Computed values

Crystal	System	Method	Remark	Energy relative to the bulk rutile (P42/mnm) phase without strain [meV per cation]	Energy of the equally strained crystal that it was cut from relative to the bulk rutile (P42/mnm) phase without strain [meV per cation]
free-standing (101)-cut membrane of rutile-structured TiO2 (P42/mnm) comprising 6 cationic layers	biaxially strained by +2%, no adsorbates	LDA on r²SCAN+rVV10 geometries	not checked against measurements; these methods wrongly put other TiO2 phases below rutile	402.9	51.4